Computed values

La2RuAlO6 (space group I4/m) by DFT (PBEsol) → enthalpy of formation -2.81 eV per atom
Ga1 N3 Sc2 (space group C2/m) by revPBE (remark: doubtful: it includes the strain energy of another functional's geometry) → enthalpy of formation -1.30 eV per atom
4H-silicon carbide by SCAN (remark: doubtful: it includes the strain energy of another functional's geometry) → enthalpy of formation -0.31 eV per atom; vs experiment: formation enthalpy -66.6 kJ/mol (4H)
Nb1 Y2 Zr1 (space group Pmm2) by DFT (PBEsol) → enthalpy of formation 0.24 eV per atom
C6 Si5 V1 (space group P-4m2) by AM05 (remark: doubtful: it includes the strain energy of another functional's geometry) → enthalpy of formation -0.10 eV per atom
O6 Pb2 Sn1 Ti1 (space group P4mm), initial space group Cm by DFT (PBEsol) → enthalpy of formation -1.91 eV per atom
Na2 O2 Zn1 (space group Ibam) by DFT (LDA) → enthalpy of formation -1.65 eV per atom; vs experiment: Na2 O2 Zn1 (phase not stated): formation enthalpy -1.63 eV/atom (298 K)
La-123 (La-123) by DFT (LDA) (remark: doubtful: it includes the strain energy of another functional's geometry) → enthalpy of formation -2.11 eV per atom